Compound; Symmetry; Case; Method; Formation energy per atom [eV atom⁻¹]; measured
CrScSi₂S₆; P2/c; -; PBE; -0.92; -
In₂Ir₃Li₃; Pn-3m; spin-restricted; r2SCAN; -0.23; -
SrSb₂; P2₁/m; -; r2SCAN; -0.81; -
ZnCu₂O₃; F222; -; r2SCAN; -1.01; -
MnSbF7; Cmcm; -; r²SCAN+U; -2.60; -
Y₃O₃ICl₂; C2/m; -; r²SCAN+rVV10; -3.33; -
Fe₅F₁₄; Cmmm; -; r²SCAN+U; -2.57; -
LiNaSi₃O₇; C222₁; -; r2SCAN; -2.80; -
Y₂O₂Te; I4/mmm; -; HSE06; -3.14; -
ordered Rb₀.₄Li₀.₆I; C2/m; -; r²SCAN+rVV10; -1.51; -
α-FeSO₄; Cmcm; -; HSE06; -1.57; formation enthalpy -928.85 kJ/mol, or -1.6045 eV/atom (298 K)
Cr₃KO₈; C2/m; -; PBE; -1.94; -